{"formula": "W3Mo13", "sg": "No. 38", "xc": "r2SCAN", "density [g/cm3]": 11.90, "energy relative to competing phases [meV atom⁻¹]": 3, "crystal binding energy relative to isolated atoms [eV atom⁻¹]": 6.07, "density of states at the Fermi level [per eV per atom]": 0.48}
{"formula": "Ti2Ge3Si", "sg": "Pmma", "xc": "r2SCAN", "density [g/cm3]": 6.05, "energy relative to competing phases [meV atom⁻¹]": 53, "crystal binding energy relative to isolated atoms [eV atom⁻¹]": 4.70, "density of states at the Fermi level [per eV per atom]": 0.25}